DFT results

## TiN(001)/a-HfO2/a-SiO2/TiN(001) with 1.7 nm⁻² of excess O, Ti atom (bonded to 6 N at 1.89 to 2.28 Å; bonded to the added N; in the electrode's outer plane against the amorphous HfO2) at N on O's site (2.0 Å into the amorphous HfO2 from the electrode's outer plane) in a stack
PBEsol ΔSCF on r²SCAN geometries results
remark: atoms' shifts narrowly missed their lab check; one small model of the interface
Ti 2p3/2 core-electron binding energy (CEBE) from the Fermi level, with one-line calibration to experiment: 456.04 eV
Ti 2p core-level shift (CLS) referenced to the mean binding energy within the electrode in the absence of the defect: 0.46 eV
initial-state term of the Ti 2p XPS chemical shift, measured from the mean peak position within the electrode of the model without the defect: 0.19 eV
screening contribution to the Ti 2p binding-energy shift, referenced to the average inside the electrode of the defect-free stack: 0.27 eV

## the reaction Al(CH2CHCH2)Cl* → AlCl* + CH2CHCH2* on Al/Co-terminated CoAl(110)
optB88-vdW//rev-vdW-DF2 results
remark: the same calculation in rev-vdW-DF2 missed its lab check
activation barrier relative to the adsorbed reactant: 0.15 eV

## a-InGaZnO4 (6.9 OH/nm²), reaction O-H* + HfCl4 → O-HfCl3* + HCl at a full inhibitor layer of butanethiol (bound by BuSH + OH* → C4H9S* + H2O; 5.2 per nm²), less one molecule per cell,, slab cell with a surface area of 1.16 nm²
r²SCAN+rVV10 results
remark: not checked against measurements; one patch of a glass that a learned potential made; the separated products may be too high; the slab has a lower form
reaction energy between isolated reactants and isolated products: -0.30 eV

## gas-phase EI fragmentation TaFCl4 + e⁻ → [TaFCl3]⁺ + Cl + 2e⁻
PBE0-D3(BJ)//ωB97X-D3(BJ) results
remark: not checked against measurements
0 K thermochemical threshold energy: 11.05 eV

## 4H-SiC in P63mc, B on C's site, 4H polytype, quasi-cubic (k) C site, charge -1, no free-carrier scattering, averaged over directions
PBEsol (partly with r²SCAN force constants) + T-matrix and Boltzmann transport results
remark: the same calculation in r2SCAN missed its lab check on dopants that give free carriers; the defect's scattering is probably a little low; the change in the bonds probably reaches beyond the atoms calculated
defect concentration giving ΔκL/κL,0 = −10% at 300 K: 1.2e+20 per cm³

## amorphous MoO3 with 4.1 OH per nm² (a model of molybdenum's native oxide), reaction O-H* + HfCl4 → O-HfCl3* + HCl at a full inhibitor layer of 3-hexyne (bound by hexyne + H* → C6H11*; 2.7 per nm²), less one molecule per cell,, 1.46 nm² cell, gas at 10 Pa
transition-state theory on HSE06-D3(BJ)//r²SCAN+rVV10 results
remark: not checked against measurements; a surface atom is drawn up, over an unknown barrier; from a constrained structure, not a true saddle; one patch of a glass that a learned potential made; the products lie above the transition state; with estimated vibrations
Ea(from adsorbed state, 250 °C) in the Arrhenius rate law: 0.36 eV
log10(k/s⁻¹) from the adsorbed state at 250 °C: 9.6
log10 of the reaction probability per impingement at T = 250 °C: -0.4

## the gas-phase ion-pair formation e⁻ + WF3Cl2 → WF3Cl⁺ + Cl⁻ + e⁻
CCSD(T)//ωB97X-D3(BJ) results
remark: not checked against measurements
0 K thermochemical threshold energy: 8.39 eV

## (110)-oriented germanium in which every top surface atom carries one H atom, etch step (*Ge)(*GeH)2GeF + HF(g) + HF(g) → (*Ge)(*GeH)GeF2 + *GeH2 + HF(g) (HF breaking the Ge-Ge chain bond, with a second HF as the proton's relay), 1.36 nm² slab model
HSE06-D3(BJ)//r²SCAN+rVV10 results
remark: its k-points omit Γ, so the gap may be too wide
computed gap between the highest occupied and lowest unoccupied levels of the thin slab before reaction, including surface states: 2.47 eV
HOMO level of the slab before the etch step (E_vac = 0): -5.35 eV
lowest unoccupied level of the slab relative to the vacuum level before reaction: -2.88 eV
computed thin-slab bandgap (transition state, surface states included): 2.18 eV
computed electronic gap of the thin product slab (surface states included, no gas-phase products present): 2.41 eV
E_HOMO − E_vac of the slab (after the step, any gaseous product desorbed): -5.45 eV

## an isolated pair of neutral Zr and Ta atoms, lowest electronic state found, spin-unrestricted
scalar-relativistic LDA results
remark: unlike r2SCAN's
twice the total spin projection (2S_z) at 1.8 Å: 3
twice the total spin projection (2S_z) at 2 Å: 3

## non-crystalline MgSiO3, reaction Si-O + NH3 → Si-NH2 + H-O of one molecule with one Si-O bond, site selected as typical, Si–O distance 1.63 Å, first shell of 4 O for the attacked Si and 2 Si for the leaving O, Si–O–Si = 125°
r²SCAN+rVV10 results
remark: barely checked against measurements; a learned potential made the glass; other bonds change too; probably about 0.2 eV too low, to judge by coupled cluster on molecules; the search is unsure in glasses with a metal; includes the molecule's move from another atom, where it may react more easily
activation energy Ea from the lowest-energy pre-reaction state at the bond: 3.85 eV

## the aqueous equilibrium [MoOF(OH)2(H2O)2] ⇌ [MoOF(OH)3]⁻ + H2O + H⁺
PBE0-D3(BJ)/SMD//B3LYP-D4 with 12 explicit outer waters results
remark: the same calculation in ωB97M-V/SMD missed its lab check; the method's mean absolute error on like measurements is 2.2 log units
pKa (25 °C): 5.2

## antiparallel bilayer of GaS on H-MoTe2 in AbA BaaB stacking, stacking order: bottom → top, anions: uppercase, in-plane lattices: strained to match
DFT (LDA) results
remark: not checked against measurements
interlayer spacing d (between the facing atomic planes): 3.203 Å
electrostatic potential offset between vacuum plateaus (top minus bottom): -0.1 mV
interlayer shear mode frequency in the rigid-layer approximation: 17.3 cm-1
interlayer breathing mode frequency in the rigid-layer approximation: 28.9 cm-1